Calculated properties

Ti8ON3 (Immm) was studied in r2SCAN meta-GGA, where its mass that the first step takes up as Cu equals 9.6 %.